DFT results

Calculations on neutral Cu_i in monoclinic Mg2Cd2ZnTe5 in Cm, monoclinic (40-atom supercell, referenced to the pure elements) with r²SCAN+D3(BJ)+SOC (remark: doubtful: it includes the strain energy of another functional's geometry) yield a defect formation energy of 2.13 eV.
With DFT-r2SCAN, we obtain for a (100) slab of orthorhombic SrPd2Bi in Pna21, orthorhombic (11.6 Å thick layer) a density of states within about 0.2 eV of the Fermi level of 0.300 states/eV per atom.